DFT results

•Ga≡N3 defect near the Al2O3/Al0.25Ga0.75N(0001) interface, 0.9 Å into the Al0.25Ga0.75N from interface 1, the Ga face, (0001), of Al0.25Ga0.75N against Al2O3, total charge 0, reaction: among the atoms of Ga-F + H2O, a step that breaks Ga-F, O-Al, Al-F and O-H and forms O-H, Al-O and Al-F by r2SCAN+rVV10 (remark: one path at one site in one model; a more direct path may be much lower; not checked against measurements) -> energy of the activated complex (ref. charge-neutral passivated site alone and free H2O) 0.98 eV
a Si dangling bond (backed by three Si) near the interface of Al2O3 on Si(001), 0.5 Å into the Si from interface 2, the lower (001) face of Si against Al2O3, total charge 0, reaction: among the atoms of Si-Cl + H2O, a step that breaks Si-Cl, Al-O and O-H and forms Si-O, Al-Cl and O-H by r2SCAN+rVV10 (remark: one path at one site in one model; a more direct path may be much lower; not checked against measurements) -> energy of the activated complex (ref. charge-neutral passivated site alone and free H2O) 0.37 eV